DFT results

Q: What does PBEsol ΔSCF on r2SCAN+rVV10 geometries give for an F atom (bonded to N; one of 3 alike) of intact adsorbed NF3 on Ir(111) (clean surface) (coverage 0.98 per nm²) (remark: its lab check passed, but had no case like this; at best metastable, as a reacted form is lower)?
A: The Fermi-referenced F 1s XPS binding energy calibrated to a single measured peak is 685.66 eV.

Task: estimate the PBEsol ΔSCF on r2SCAN+rVV10 geometries result for a surface F atom (bonded to 2 Hf, and to Hf of the adsorbate; 0.7 Å below the adsorbate-free surface's top heavy atom) beside intact adsorbed HfCl4 on F-terminated m-HfO2(-111) (18.3 F nm⁻²) (coverage 0.76 per nm²) (remark: its lab check passed, but had no case like this; the surface is metastable, as it has a lower form; partly dissociated, with a bond stretched by over 18%; a bond of the surface opens).
Answer: F 1s BE (vs. E_vac of the adsorbate-free surface, one-point calibration to experiment) 692.46 eV

Q: What does r2SCAN ΔSCF on r2SCAN+rVV10 geometries give for an F atom (in F5Mo; bonded to Mo) of the adsorbed product of the step MoF6 → MoF5* + F* on bare Ru(0001) (coverage 0.99 per nm²) (remark: its lab check passed, but had no case like this; the product may have lower forms)?
A: The Fermi-referenced F 1s XPS binding energy calibrated to a single measured peak is 683.87 eV.

Q: What does RPBE ΔSCF on r2SCAN+rVV10 geometries give for an F atom (bonded to Si, and to Al of the surface; one of 2 alike) of intact adsorbed SiF4 on clean NiAl(110) (coverage 1.08 per nm²) (remark: its lab check passed, but had no case like this; partly dissociated, with a bond stretched by over 18%)?
A: The Fermi-referenced F 1s XPS binding energy calibrated to a single measured peak is 684.98 eV.

Q: What does r2SCAN ΔSCF on r2SCAN+rVV10 geometries give for an F atom (bonded to W; one of 4 alike) of intact adsorbed WF6 on pristine α-Al2O3(0001) (coverage 0.73 per nm²) (remark: its lab check passed, but had no case like this; partly dissociated, with a bond stretched by over 18%; at best metastable, as a reacted form is lower; a bond of the surface opens; less sure, as electrons probably drifted into a level that the hole pulls down)?
A: The F 1s BE (vs. E_vac of the adsorbate-free surface, one-point calibration to experiment) is 690.63 eV.

Task: estimate the RPBE ΔSCF on r2SCAN+rVV10 geometries result for an F atom (bonded to Ta; F-Ta 1.88 Å; one of 4 alike) of intact adsorbed TaF5 on Cu(111) (clean surface) (coverage 1.14 per nm²) (remark: its lab check passed, but had no case like this).
Answer: Fermi-referenced F 1s XPS binding energy calibrated to a single measured peak 684.77 eV

Q: What does RPBE ΔSCF on r2SCAN+rVV10 geometries give for an F atom (bonded to Si of the surface; one of 2 alike) of reacted XeF2 (split into Xe (with no bond to the surface) and 2 × F (on Si)) on clean CoSi2(111) surface with Si–Co–Si trilayer termination (coverage 0.91 per nm²) (remark: its lab check passed, but had no case like this; other products may be lower)?
A: The Fermi-referenced F 1s XPS binding energy calibrated to a single measured peak is 684.61 eV.

Q: What does PBEsol ΔSCF on r2SCAN+rVV10 geometries give for an F atom (bonded to B; one of 3 alike) of intact adsorbed BF3 on Si(100)-(2×1):H,OH with one of each on every dimer and all OH along the same edge of the row (coverage 0.85 per nm²) (remark: its lab check passed, but had no case like this)?
A: The F 1s BE (vs. E_vac of the adsorbate-free surface, one-point calibration to experiment) is 690.39 eV.